DFT results

With r²SCAN, we obtain for O12 Pu3 Rb4 Sr1 in Im3̄m a DOS effective mass md* of the conduction band of 10 mₑ, a 300 K effective density of conduction-band states NC of 8.5e+20 per cm³, a ΔE to next CB (same spin) of 0.00 eV, an energy distance to the bottom of the conduction band of opposite spin of 1.11 eV, a mh* of 1.4 mₑ and a density-of-states mass md* for holes of 1.3 mₑ.

Calculations on orthorhombic europium(II) iodide in Pbca with r²SCAN+rVV10 yield an abs(m_spin) on Eu (SOC) of 6.92 μ_B and a net spin magnetisation including spin-orbit coupling of 6.98 μB per formula unit.

With r²SCAN, we obtain for Ca2 La1 Zn2 in Cmcm a theoretical electronic band gap of 0.00 eV.

Calculations on La3Ir2Ge7 in Cmmm with r²SCAN yield a 450 nm reflectance of 52 %, a 550 nm reflectance of 54 %, a 633 nm reflectance of 52 % and a 650 nm reflectance of 52 %.

Calculations on Cu4 Pt1 Y1 in F4̄3m with r²SCAN yield a 450 nm reflectance of 55 %, a 550 nm reflectance of 42 %, a 633 nm reflectance of 53 % and a 650 nm reflectance of 53 %.

Calculations on In1 Si2 Y5 in I4/mcm with r²SCAN yield a slope of ln(magnetic moment) vs. ln(volume) of 0.71 and a bulk modulus (K) of 60.6 GPa.

With r²SCAN+U, we obtain for Ca2MnPuO6 in R-3 an O 2p electron count per atom (filled states) of 5.0 and a VBM-referenced center of mass of the occupied O 2p partial DOS of -3.03 eV.

With r²SCAN, we obtain for Ga3 Gd1 Ru1 in Pm3̄m a ħω_p (intraband, unscreened) of 3.29 eV, a lowest-energy plasmon of 15.40 eV, an αs (opaque sample) of 46 %, a visible light transmittance of a 10 nm film of 20 % and a mean ε2 over 800–2500 nm (interband only, no Drude term) of 26.

Calculations on O6 Pu1 Sr1 Y1 in P3̄1c with HSE06 yield a theoretical electronic band gap of 3.24 eV.

Calculations on Cu2 Mg1 O8 V2 in P2₁/c with r²SCAN yield a spacing between the uppermost valence band and the next one of like spin of 0.00 eV.

With r²SCAN, we obtain for Mg1 Ni1 Sn1 in Pnma a volume per atom of 18.5 Å³/atom.

With r²SCAN, we obtain for Ca1 O3 Os1 in Pnma a density of states at the Fermi level with spin-orbit coupling of 0.32 per eV per atom and a cohesive energy Ec including the spin-orbit interaction of 5.65 eV per atom.

With r²SCAN, we obtain for Au1 F6 Pt1 in C2/c an effective density of states at the valence band edge at 300 K of 2.2e+20 per cm³, a spacing between the uppermost valence band and the next one of like spin of 0.16 eV and an energy distance to the opposite-spin VBM of 0.22 eV.

Calculations on Ru3 W1 in I4/mmm with r²SCAN yield a ħω_p (intraband, unscreened) of 6.71 eV, a smallest principal Drude plasma energy ħω_p of 6.52 eV, a lowest-energy plasmon of 10.27 eV, a plasmonic figure of merit −ε′/ε″ at 633 nm of 0.29, an αs (opaque sample) of 28 % and a visible light transmittance of a 10 nm film of 10 %.

Calculations on Ir3 Mg1 Sc4 in R3̄m with r²SCAN yield a ħω_p (intraband, unscreened) of 3.65 eV, a smallest principal Drude plasma energy ħω_p of 3.46 eV, a lowest-energy plasmon of 13.65 eV, a plasmonic figure of merit −ε′/ε″ at 633 nm of 0.37, an αs (opaque sample) of 45 % and a visible light transmittance of a 10 nm film of 32 %.

Calculations on Au1 La1 Si3 in I4mm with r²SCAN yield a mean ε2 over 800–2500 nm (interband only, no Drude term) of 35.